DFT results

With HSE06 on r²SCAN+rVV10 geometries, we obtain for Pca2₁ ZrO2 with 6.25% La on cation sites, compensated by vacancies on 1.56% of O sites ((001) film at +2% biaxial strain, one quasi-random Zr30La2O63 cell, uniform polarization reversal through the tetragonal structure) (remark: not checked against measurements) an energy barrier for polarization reversal of 27.8 meV per formula unit. With HSE06 on r²SCAN+rVV10 geometries, we obtain for wurtzite AlN alloyed with Sr and Sn at 8.33% and 8.33% of the cation sites, respectively (stress-free, one quasi-random Al40Sr4Sn4N48 cell, lowest unconstrained path found for polarization reversal in 48 formula units) (remark: not checked against measurements) an energy barrier for polarization reversal of 68.1 meV per formula unit. Calculations on polar orthorhombic (Pca21) HfO2 with In on 6.25% of the cation sites and compensating vacancies on 1.56% of the O sites ((111) film at -2% biaxial strain, one quasi-random Hf30In2O63 cell, uniform polarization reversal with oxygen crossing the cation planes, through Pbcm) with HSE06 on r²SCAN+rVV10 geometries (remark: not checked against measurements) yield an energy barrier for polarization reversal of 181.5 meV per formula unit. With HSE06 on r²SCAN+rVV10 geometries, we obtain for Ca/Mo co-substituted Pca2₁ HfO2 (Ca on 3.12% of cation sites, Mo on 3.12% of cation sites) (stress-free, one quasi-random Hf30CaMoO64 cell, uniform polarization reversal with the polar and spacer layers swapping roles) (remark: not checked against measurements; may be too low, as this method's own top may lie elsewhere; another path to the same state is lower) an energy barrier for polarization reversal of 29.0 meV per formula unit. Calculations on wurtzite GaN alloyed with Ca and Si at 8.33% and 8.33% of the cation sites, respectively ((0001) film at -2% biaxial strain, one quasi-random Ga40Ca4Si4N48 cell, lowest unconstrained path found for polarization reversal in 48 formula units) with HSE06 on r²SCAN+rVV10 geometries (remark: not checked against measurements) yield an energy barrier for polarization reversal of 96.0 meV per formula unit. With DFT (PBEsol), we obtain for Al,Cl-codoped polar orthorhombic Hf0.5Zr0.5O2 (Pca2₁) with Al on 6.25% of cation sites and Cl on 3.12% of anion sites (stress-free, one quasi-random Hf15Zr15Al2O62Cl2 cell, uniform polarization reversal with oxygen crossing the cation planes, through Pbcm) (remark: not checked against measurements) an energy barrier for polarization reversal of 134.5 meV per formula unit, a reaction energy of polarization switching, E_final − E_initial, without dopant rearrangement of 0.6 meV per formula unit and a ferroelectric polarization Ps along c, half of the total reversal 2P_s of 73.2 μC cm⁻². Calculations on Ta,N-codoped polar orthorhombic Hf0.5Zr0.5O2 (Pca2₁) with Ta on 12.5% of cation sites and N on 6.25% of anion sites (stress-free, one quasi-random Hf14Zr14Ta4O60N4 cell, lowest unconstrained path found for polarization reversal in 32 formula units) with HSE06 on r²SCAN+rVV10 geometries (remark: not checked against measurements) yield an energy barrier for polarization reversal of 64.1 meV per formula unit. Calculations on Ge/Sn co-substituted Pca2₁ ZrO2 (Ge on 3.12% of cation sites, Sn on 3.12% of cation sites) (stress-free, one quasi-random Zr30GeSnO64 cell, uniform polarization reversal with the polar and spacer layers swapping roles) with r2SCAN meta-GGA (remark: not checked against measurements; the band's highest image may be no saddle) yield an energy barrier for polarization reversal of 23.1 meV per formula unit.